Computed values

tetragonal Al15Ga16InAs32 [I-42m, no. 121] | r2SCANh | formation energy -0.56 eV per atom
rhombohedral WLiO3 [R3c, no. 161] | r²SCAN | density 7.63 g/cm³ | energy above competing phases 40 meV/atom | cohesive energy 5.88 eV/atom | states at Fermi level 0.27 per eV per atom
monoclinic Ir16NiSi15 [Cm, no. 8] | r²SCAN | density 13.29 g/cm³ | energy above competing phases 53 meV/atom | cohesive energy 6.55 eV/atom | states at Fermi level 0.29 per eV per atom
CdZn4Se5 [I-4], (210) surface | r2SCAN+rVV10 | surface energy 0.53 J/m²